First-principles data

crystal	symmetry	theory	remark	formation energy [eV per atom]
AlInS$_{2}$	#46	PET-OMAD-S (machine-learned potential)	doubtful: it includes the strain energy of another functional's geometry	-0.77
TaPt6Ga	P4/mmm	PET-OMat-S (machine-learned potential)	-	-0.61
Cr$_{2}$VTiN$_{4}$	#25	PET-OMat-S (machine-learned potential)	-	-0.93
TlSrF3	Pm-3m	DFT-HSE06	doubtful: two programs disagree under PBEsol	-3.05
SnAs$_{4}$Se$_{7}$	#164	optB88-vdW	-	-0.19
Sn$_{3}$Fe$_{2}$Hf	#65	TM	doubtful: it includes the strain energy of another functional's geometry	-0.05
TaCrW	P-4m2	BLYP	doubtful: it includes the strain energy of another functional's geometry	0.05
B$_{2}$Sc$_{3}$N$_{4}$P	#119	PET-OMAD-S (machine-learned potential)	-	-1.02
Mg$_{2}$GeSe$_{4}$	#227	DFT-HSE06	-	-0.84
Sn$_{4}$Ni$_{5}$Co$_{3}$	#156	DFT-r2SCAN	-	0.01
Sn$_{2}$AgNiPd$_{4}$	#47	DFT-PBEsol	-	-0.36
Sr2CdGeN	P21/m	DFT-r2SCAN	-	-0.55